First-principles data

formula; space group; case; theory; remark; result
perovskite SrTiO3 with 4 Sr replaced by Ca in a supercell of 8 formula units; -; one quasi-random cell, (001) film at -3% biaxial strain, space group P42mc, pseudocubic axes a ≤ b; PBEsol on r2SCAN+rVV10 geometries; "not checked against measurements; for one orientation of the dopants"; "mean Born effective charge of Ti along a 6.53 e; mean Born effective charge of Ti along b 6.53 e; mean Born effective charge of Ti along c 4.74 e; mean Born effective charge of O along a -3.01 e; mean Born effective charge of O along b -3.01 e; mean Born effective charge of O along c -2.48 e"
otherwise H-covered Si(001)-2×1; -; "gain peak (mostly the Ge-H stretch of GeH bonded to two Si) in the infrared difference spectrum (after less before, reacting groups only, field normal to the surface, 20 cm-1 line width) of the step Cl* + H* → HCl(g) (with both atoms from the first of two neighbouring top atoms that aren't dimerised (SiH-Cl and GeH-H); each site atom also has an outer H), 2.4 nm² cell"; r2SCAN+rVV10; the product may have lower forms; harmonic wavenumber 2062 cm-1
bare TiN(100); -; "reaction C6H18NSi2* + H2 → SiMe3(NHSiMe3) + H* at a full inhibitor layer of hexamethyldisilazane (bound by SiMe3(NHSiMe3) → Si2C6H18N* + ½ H2; 1.7 per nm²), 1.78 nm² cell, gas at 10 Pa"; transition-state theory on optB88-vdW//r2SCAN+rVV10; r2SCAN+rVV10 missed its lab check on layers' densities and losses; "Arrhenius activation energy of the reaction from the adsorbed state (250 °C) 0.50 eV; log10 of the rate constant of the reaction from the adsorbed state in s⁻¹ (250 °C) 4.6; log10 of the reverse rate constant in s⁻¹ (250 °C) 8.4; Arrhenius activation energy of desorption of the gaseous product (250 °C) 1.57 eV; log10 of the rate constant of desorption of the gaseous product in s⁻¹ (250 °C) 5.5; log10 of the reaction probability per collision (250 °C) -9.7"
wet-etch step in which HCl in water breaks the Si-O bond of the SiO2 cluster model Si(OH)3-OSi(OH)3; -; +3 explicit H2O, [preassociated etchant] = 1 M, direct path, no adduct, not the lowest found; ωB97M-V/SMD//B3LYP-D4; this method missed its lab check; Gibbs energy barrier at 25 °C (largest rise from the reactants or any minimum reached first) 83.7 kJ/mol
SiH2Cl2 on Ge(100)-(2×1) with each dimer atom capped by a single Cl; -; 0.78 intact molecules per nm²; RPBE-D3//r2SCAN+rVV10; not checked against measurements; adsorption energy (negative if bound) -0.22 eV
decomposition of surface-bound SiCl2 to SiCl* and Cl* on Ru/Si-terminated CsCl-type RuSi (110); -; -; harmonic transition-state theory on RPBE//rev-vdW-DF2; -; "log10 of the forward rate constant in s⁻¹ (200 °C) 5.6; log10 of the forward rate constant in s⁻¹ (300 °C) 6.8; log10 of the forward rate constant in s⁻¹ (400 °C) 7.7; log10 of the backward rate constant in s⁻¹ (300 °C, per site at unit coverages) 11.0; log10 of the reaction probability per collision from the gas (300 °C) 0.0"
clean (0001) facet of Ru; -; "reaction toluidine → C7H8N* + H* (by C-H scission; toluidine = p-toluidine), slab cell with a surface area of 1.01 nm²"; r2SCAN+rVV10; this method missed its lab check on barriers; "activation barrier (from the adsorbed state) 0.85 eV; transition-state energy (relative to the separated reactants) -2.76 eV"
CdSe (cadmium(II) selenide); F-43m; (111) intrinsic stacking fault; LDA on r2SCAN geometries; -; fault energy 6.1 mJ/m²
perovskite cell of 8 SrTiO3 units with co-substitution of 1 Sr by Na and 1 O by F; -; most stable configuration found, fully relaxed, monoclinic Cm, pseudocubic a ≤ b ≤ c; LDA; "not checked against measurements; omits the quantum motion that keeps real SrTiO3 non-polar; includes local shifts around the defects"; "mean polar displacement of Ti along a 0.008 Å; mean polar displacement of Ti along b 0.052 Å; mean polar displacement of Ti along c 0.052 Å"
monoclinic hafnium(IV) oxide; -; iridium at an interstitial site (Ir_{i}), total spin moment of 1 μB in the +2 charge state and 0 μB in the +1 charge state; DD-r2SCAN; "the host also self-traps holes; such barriers missed their lab check, and real ones can be far lower"; Marcus capture barrier (hole capture at charge +1) 0.89 eV
O vacancy holding one H in amorphous Ga-Zn oxide (Ga:Zn = 2:1); -; averaged across sites, E_F at the CBM, relative to half the O2 and half the H2 energies; HSE; "a learned potential made the glass; not checked against measurements; some of its traps are shallow in r2SCAN, and may ionise in a larger cell"; formation energy (charge -1) 4.35 eV
unsupported (110) nanosheet comprising 8 cationic layers of m-Hf0.5Zr0.5O2 (P21/c); -; ordering: alternating Hf/Zr planes, biaxial strain: -1.5%, adsorbates: none; one-shot HSE06 on r2SCAN+rVV10 orbitals and geometries; not checked against measurements; "surface energy (mean of both faces, relative to the equally strained crystal) 1.50 J/m²; energy relative to the bulk monoclinic (P21/c) phase without strain 455.8 meV per cation; energy of the equally strained crystal that it was cut from relative to the bulk monoclinic (P21/c) phase without strain 21.8 meV per cation"
gas-phase electron-impact dissociative ionization e + SnCl3Br → SnCl2Br⁺ + Cl + 2e; -; -; r2SCAN-D4//ωB97X-D3(BJ); not checked against measurements; thermochemical threshold energy at 0 K 12.06 eV
gas-phase electron-impact dissociative ionization e + MoO2 → MoO⁺ + O + 2e; -; -; CCSD(T)//ωB97X-D3(BJ); "not checked against measurements; some of this molecule's thresholds have a large triples correction; a ground state's spin is unsure"; thermochemical threshold energy at 0 K 13.89 eV
a-TiO2 (4.1 OH/nm²); -; "reaction O-H* + Hf(NMe2)4 → O-Hf(NMe2)3* + HNMe2 (Hf(NMe2)4 = tetrakis(dimethylamido)hafnium) at a full inhibitor layer of 3-hexyne (bound by hexyne + H* → C6H11*; 2.7 per nm²), less one molecule per cell,, slab cell with a surface area of 1.46 nm²"; r2SCAN+rVV10; "not checked against measurements; one patch of a glass that a learned potential made; the top may be a constrained point on the way into the layer"; "transition-state energy (relative to the separated reactants) -0.57 eV; shift of the transition-state energy by the inhibitor (inhibited less uninhibited surface, each at its best site) 1.62 eV"
the gas-phase reaction ZnMe(NMe2) → Zn(NMe2) + Me; -; -; ωB97M(2)//PBE0-D3(BJ); the same calculation in ωB97M-V missed its lab check; bond dissociation enthalpy at 298 K 323.6 kJ/mol
gaseous WCl3(OH)⁻; -; quartet, anion of: trichloro(hydroxo)tungsten; ωB97X-D3(BJ); -; "Hirshfeld charge on the W atom 0.29 e; least positive Hirshfeld charge on one Cl atom -0.39 e; most positive Hirshfeld charge on one Cl atom -0.33 e; Hirshfeld charge on the hydroxo ligand -0.23 e; Hirshfeld spin population on the W atom 2.54; lowest Hirshfeld spin population on one Cl atom 0.12"
SiH4 adsorbed on Sc/Si-terminated ScSi(010) (axes c < a < b); -; -; RPBE//rev-vdW-DF2; the same calculation in rev-vdW-DF2 missed its lab check; adsorption energy (negative if bound) -0.63 eV
one hafnium atom on a suspended hexagonal BN single layer containing a double vacancy; -; adsorption site, 70-atom periodic sheet; HSE06+rVV10 on r2SCAN+rVV10 geometries; -; "highest filled level relative to the vacuum (on the atom's side) -3.77 eV; lowest empty level relative to the vacuum (on the atom's side) -2.63 eV"
atomic oxygen adsorbate on unpassivated GaN(10-10); -; 1.01/nm² coverage; HSE06-D3//r2SCAN+rVV10; not checked against measurements; "adsorption energy (negative if bound) -3.14 eV; adsorption energy (against half a free O2 molecule) -0.42 eV"
an interstitial O2 molecule in amorphous InGaZnO4 (cooled at 270 K/ps); -; mean over sites beside voids; HISS; "a learned potential made the glass; not checked against measurements, and a related check on crystals missed"; "transition level below conduction band (0/-2) 1.01 eV; transition level below conduction band (0/-1) 1.25 eV; transition level below conduction band (-1/-2) 0.74 eV"
InP (indium monophosphide); -; selenium at the phosphorus position (SeP), N_defect = 1e20 cm^-3, charge state +1, free-carrier scattering omitted; HSE06 (partly with r2SCAN force constants) + T-matrix and Boltzmann transport; "the same calculation in r2SCAN missed its lab check on dopants that give free carriers; the defect's scattering is probably a little low"; "mean phonon-defect scattering rate from the force-constant change alone (0.5 THz) 0.0047 ns⁻¹; mean phonon-defect scattering rate from the force-constant change alone (1 THz) 0.15 ns⁻¹; mean phonon-defect scattering rate from the force-constant change alone (1.5 THz) 3.5 ns⁻¹; mean phonon-defect scattering rate from the force-constant change alone (2 THz) 18 ns⁻¹; mean phonon-defect scattering rate from the force-constant change alone (3 THz) 5.2 ns⁻¹"
alpha-quartz silicon(IV) oxide; -; hydrogen–boron complex (H_{i}–B_{Si}), total spin moment of 1 μB in the +1 charge state and 0 μB in the 0 charge state; HSE; such energies were too low in their lab check; "vertical emission energy if radiative (electron capture at charge +1) 5.95 eV; vertical photoionization energy (hole release from charge +1) 1.88 eV"
the reaction MoH2Cp2* + H* → MoHCp2* + H2* on Si-terminated tetragonal MoSi2(112); -; -; harmonic transition-state theory on r2SCAN+rVV10//rev-vdW-DF2; the same calculation in rev-vdW-DF2 missed its lab check on barriers; "log10 of the forward rate constant in s⁻¹ (200 °C, per site at unit coverages) 1.4; log10 of the forward rate constant in s⁻¹ (300 °C, per site at unit coverages) 3.3; log10 of the forward rate constant in s⁻¹ (400 °C, per site at unit coverages) 4.7; log10 of the backward rate constant in s⁻¹ (300 °C, per site at unit coverages) 0.9"